DFT results

Al8 Co1 Y2 (P4/mmm), (001) slab, non-spin-polarized by r2SCAN meta-GGA => surface energy γ 1.25 J/m^2
C1 Ge1 Hf3 (Cmcm), (130) slab by r2SCAN meta-GGA => surface energy γ 1.82 J/m^2
Mo3 Nb1 (Immm), (011) slab by r2SCAN meta-GGA => surface energy γ 3.23 J/m^2
Ga3 Rh1 Sc1 (Pnma), (102) slab by r2SCAN meta-GGA => surface energy γ 1.29 J/m^2
Pt1 Se2 (P-3m1), (0001) slab by r2SCAN meta-GGA => surface energy γ 0.04 J/m^2
MAX-phase Hf2AlC, (10-10) slab by r2SCAN meta-GGA => surface energy γ 1.97 J/m^2
inverse spinel NiFe2O4 (Imma), (013) surface by r2SCAN meta-GGA => surface energy γ 1.57 J/m^2
Ba1 Cl8 Cs6 (Fm-3m), (110) slab by r2SCAN meta-GGA => surface energy γ 0.23 J/m^2
La4GeTe3 (I4/mmm), (100) surface by r2SCAN meta-GGA => surface energy γ 0.49 J/m^2
Fe8 Ni1 (I4/mmm), (310) slab by r2SCAN meta-GGA => surface energy γ 2.57 J/m^2
ordered KTe0.5Se1.5 (P2_1/c), (102) slab by r2SCAN+rVV10 => surface energy γ 0.23 J/m^2
In1 Pt1 Y4 (F-43m), (511) slab by r2SCAN meta-GGA => surface energy γ 1.20 J/m^2